Computed values

Compound  Method  Energy relative to the starting structure [eV]
Si: the Si(001) surface with 1 Cl, 1 P, 1 Si and 2 H added, structure 07f370  Ours   (PBEsol)  0.52